{"compound": "InGaZnO4", "space_group": "P2/m", "system": "interstitial Au, with its cations ordered, in the lowest form on its migration path", "method": "r²SCAN", "remark": "depends on the cell's size; a rival form or path lies close; not checked against measurements", "relaxation volume (charge state +1, electron reservoir at the VBM) [Å³]": 26.6, "charge-state +1 relaxation volume, Fermi level pinned to the conduction band edge [Å³]": 29.8}
{"compound": "rutile SnO2", "system": "Si at the Sn position, global-minimum configuration found for each charge state", "method": "HSEsol", "remark": "not checked against measurements", "relaxation volume (charge state +1, electron reservoir at the VBM) [Å³]": -11.8, "charge-state +1 relaxation volume, Fermi level pinned to the conduction band edge [Å³]": -3.2}
{"compound": "alpha-quartz SiO2", "space_group": "P3_221", "system": "H–As complex (H_i–As_Si), global-minimum configuration found for each charge state", "method": "r²SCAN", "remark": "the pair may not be bound; not checked against measurements", "relaxation volume (charge state -2, electron reservoir at the VBM) [Å³]": 29.0, "charge-state -2 relaxation volume, Fermi level pinned to the conduction band edge [Å³]": -0.9, "linear strain dependence of the formation energy under in-plane biaxial tension on (001), defect charge -2, Fermi level pinned at the valence band edge [meV/%]": -105, "strain derivative of the defect formation energy for uniaxial stress along [100] (tensile strain positive), charge state -2, EF at the VBM, minimum over defect orientations [meV/%]": -85, "maximum strain derivative of the defect formation energy over orientations, uniaxial tension along [100], charge state -2, Fermi level at the VBM [meV/%]": -18}
{"compound": "Mo", "space_group": "Im-3m", "system": "Li on Mo's site", "method": "r²SCAN", "point-defect relaxation volume from a 216-site supercell calculation [Å³]": -3.0, "nearest defect atom–Mo distance [angstrom]": 2.75, "net atomic charge of the Li defect atom from Bader analysis [e]": 0.83}
{"compound": "ferroelectric orthorhombic HfO2", "system": "Si–F complex (Si_Hf–F_O), global-minimum configuration found for each charge state", "method": "HSE06", "remark": "not checked against measurements", "relaxation volume (charge state -1, electron reservoir at the VBM) [Å³]": 9.4, "charge-state -1 relaxation volume, Fermi level pinned to the conduction band edge [Å³]": 8.0, "linear strain dependence of the formation energy under in-plane biaxial tension on (001), defect charge -1, Fermi level pinned at the valence band edge [meV/%]": -158, "slope of defect formation energy vs. tensile strain, uniaxial stress along [100], charge -1, Fermi level at the valence band edge [meV/%]": -33}
{"compound": "theta-Al2O3", "space_group": "C2/m", "system": "Al vacancy, global-minimum configuration found for each charge state", "method": "r²SCAN", "remark": "not checked against measurements", "relaxation volume (charge state -2, electron reservoir at the VBM) [Å³]": -1.8, "charge-state -2 relaxation volume, Fermi level pinned to the conduction band edge [Å³]": -16.1}
{"compound": "β-Si3N4", "space_group": "P63/m", "system": "P on Si's site next to P on Si's site, in its lowest form at each charge", "method": "r²SCAN", "remark": "not checked against measurements", "relaxation volume in charge state 0 [Å³]": -1.3, "slope of the defect formation energy versus biaxial strain in the (001) plane (tensile positive) for charge state 0 [meV/%]": -92, "rate of change of the formation energy with uniaxial-stress tensile strain along [100], q = 0, lowest value over orientations [meV/%]": -56, "maximum ∂E_form/∂ε over orientations, uniaxial tension along [100] with lateral relaxation, charge state 0 [meV/%]": 16}
{"compound": "GaN (gallium nitride)", "system": "Ru at the Ga position, global-minimum configuration found for each charge state", "method": "r²SCAN", "remark": "the spin is unsure; not checked against measurements", "relaxation volume (charge state -1, electron reservoir at the VBM) [Å³]": 6.9, "charge-state -1 relaxation volume, Fermi level pinned to the conduction band edge [Å³]": 1.2, "linear strain dependence of the formation energy under in-plane biaxial tension on (001), defect charge -1, Fermi level pinned at the valence band edge [meV/%]": -89, "strain derivative of the defect formation energy for uniaxial stress along [100] (tensile strain positive), charge state -1, EF at the VBM, minimum over defect orientations [meV/%]": -35, "maximum strain derivative of the defect formation energy over orientations, uniaxial tension along [100], charge state -1, Fermi level at the VBM [meV/%]": -20}
{"compound": "GaP (gallium phosphide)", "system": "H–vacancy complex (H_i–V_Ga), global-minimum configuration found for each charge state", "method": "DD-r²SCAN", "remark": "not checked against measurements", "relaxation volume (charge state -1, electron reservoir at the VBM) [Å³]": -4.4, "charge-state -1 relaxation volume, Fermi level pinned to the conduction band edge [Å³]": -1.5, "biaxial strain coefficient of the defect formation energy ((001) plane, tensile positive), lowest value over all orientations, charge state -1, Fermi energy at the valence-band edge [meV/%]": 4, "upper bound over defect orientations of the formation energy change per unit tensile biaxial strain in the (001) plane, charge -1, Fermi level at VBM [meV/%]": 41, "strain derivative of the defect formation energy for uniaxial stress along [110] (tensile strain positive), charge state -1, EF at the VBM, minimum over defect orientations [meV/%]": -17, "maximum strain derivative of the defect formation energy over orientations, uniaxial tension along [110], charge state -1, Fermi level at the VBM [meV/%]": 33}
{"compound": "zinc blende SiGe", "system": "Pd at the Si position, chemically ordered alloy, most stable configuration at every charge state", "method": "r²SCAN", "remark": "the same atoms are lower as another defect; the spin is unsure; not checked against measurements", "relaxation volume in charge state 0 [Å³]": 0.8, "biaxial strain coefficient of the defect formation energy ((001) plane, tensile positive), lowest value over all orientations, charge state 0 [meV/%]": -79, "upper bound over defect orientations of the formation energy change per unit tensile biaxial strain in the (001) plane, defect charge 0 [meV/%]": 142, "rate of change of the formation energy with uniaxial-stress tensile strain along [110], q = 0, lowest value over orientations [meV/%]": -38, "maximum ∂E_form/∂ε over orientations, uniaxial tension along [110] with lateral relaxation, charge state 0 [meV/%]": 69}
{"compound": "W", "system": "vacancy–Si complex (V_W–Si_W), in the lowest-energy configuration along its migration path", "method": "PBEsol", "remark": "this method missed its lab check", "relaxation volume ΔV_rel [Å³]": -8.3}
{"compound": "4H-SiC", "system": "interstitial Mo atom, in the lowest-energy configuration along its migration path", "method": "HSE06", "remark": "a rival form or path lies close; not checked against measurements", "relaxation volume (charge state +1, electron reservoir at the VBM) [Å³]": 14.5, "charge-state +1 relaxation volume, Fermi level pinned to the conduction band edge [Å³]": 14.9}
{"compound": "Al", "space_group": "Fm-3m", "system": "Li at a substitutional site", "method": "r²SCAN", "point-defect relaxation volume from a 216-site supercell calculation [Å³]": 0.1, "nearest defect atom–Al distance [angstrom]": 2.82}
{"compound": "ZnO (zinc oxide)", "system": "Mn at the Zn position, global-minimum configuration found for each charge state", "method": "HSE06", "remark": "not checked against measurements", "relaxation volume (charge state +2, electron reservoir at the VBM) [Å³]": 5.7, "charge-state +2 relaxation volume, Fermi level pinned to the conduction band edge [Å³]": 10.9, "linear strain dependence of the formation energy under in-plane biaxial tension on (001), defect charge +2, Fermi level pinned at the valence band edge [meV/%]": -111, "strain derivative of the defect formation energy for uniaxial stress along [100] (tensile strain positive), charge state +2, EF at the VBM, minimum over defect orientations [meV/%]": -59, "maximum strain derivative of the defect formation energy over orientations, uniaxial tension along [100], charge state +2, Fermi level at the VBM [meV/%]": -18}
{"compound": "diamond cubic Si", "space_group": "Fd-3m", "system": "interstitial F, in the lowest form on its migration path", "method": "PBEsol", "remark": "the same calculation in r2SCAN missed its lab check", "relaxation volume (charge state -1, electron reservoir at the VBM) [Å³]": 5.3, "charge-state -1 relaxation volume, Fermi level pinned to the conduction band edge [Å³]": 8.3}
{"compound": "HfZrO4", "space_group": "Pc", "system": "interstitial O, an ordered alloy, in its lowest form at each charge", "method": "r²SCAN", "remark": "not checked against measurements", "relaxation volume in charge state 0 [Å³]": 6.3, "slope of the defect formation energy versus biaxial strain in the (001) plane (tensile positive) for charge state 0 [meV/%]": -32, "strain derivative of the defect formation energy under uniaxial tension along [100], charge state 0 [meV/%]": -16}
{"compound": "TiSi2", "space_group": "Fddd", "system": "off-center N on Ti's site, with a the shortest axis and c the longest", "method": "r²SCAN", "point-defect relaxation volume from a 192-site supercell calculation [Å³]": 2.2, "nearest defect atom–Si distance [angstrom]": 1.72, "distance of the N defect atom from the centre of its site [angstrom]": 1.41, "net atomic charge of the N defect atom from Bader analysis [e]": -2.16}
{"compound": "Ag", "space_group": "Fm-3m", "system": "gold replacing silver at the intrinsic stacking fault on the (111) plane", "method": "r²SCAN (VASP)", "ΔV_rel at a site remote from the fault plane [Å³]": 0.8}
{"compound": "Ru", "system": "vacancy–Nb complex (V_Ru–Nb_Ru), in the lowest-energy configuration along its migration path", "method": "RPBE", "remark": "a rival form or path lies close; the same calculation in PBEsol missed its lab check", "relaxation volume ΔV_rel [Å³]": -0.2}
{"compound": "Au", "space_group": "Fm-3m", "system": "vanadium (V, which isn't a vacancy) on Au's site", "method": "r²SCAN", "remark": "a doubtful electronic state; the same calculation in PBEsol missed its lab check", "relaxation volume ΔV_rel [Å³]": -1.6, "biaxial strain coefficient of the formation energy, (111) plane, tensile strain positive [meV/%]": 8, "slope of defect formation energy vs. axial tensile strain, uniaxial stress in the [100] direction [meV/%]": 1}
{"compound": "RuSi", "space_group": "Pm-3m", "system": "F on Si's site", "method": "r²SCAN", "point-defect relaxation volume from a 216-site supercell calculation [Å³]": -3.2, "nearest defect atom–Ru distance [angstrom]": 2.62, "net atomic charge of the F defect atom from Bader analysis [e]": -0.77}
{"compound": "α-quartz GeO2", "space_group": "P3_121", "system": "interstitial B atom, in the lowest-energy configuration along its migration path", "method": "HSE06", "remark": "not checked against measurements", "relaxation volume (charge state +1, electron reservoir at the VBM) [Å³]": 9.7, "charge-state +1 relaxation volume, Fermi level pinned to the conduction band edge [Å³]": 18.6}
{"compound": "monoclinic ZrO2", "system": "Pd at the Zr position, global-minimum configuration found for each charge state", "method": "DD-r²SCAN", "remark": "not checked against measurements", "relaxation volume (charge state -2, electron reservoir at the VBM) [Å³]": 4.5, "charge-state -2 relaxation volume, Fermi level pinned to the conduction band edge [Å³]": 3.8, "linear strain dependence of the formation energy under in-plane biaxial tension on (001), defect charge -2, Fermi level pinned at the valence band edge [meV/%]": -191, "slope of defect formation energy vs. tensile strain, uniaxial stress along [100], charge -2, Fermi level at the valence band edge [meV/%]": -68}
{"compound": "TiSi (titanium silicide)", "space_group": "Pnma", "system": "interstitial O atom, lowest-energy site, O coordinated by 1 Si and 3 Ti", "method": "r²SCAN", "remark": "rough, from a coarse k-mesh", "relaxation volume ΔV_rel [Å³]": 10.1}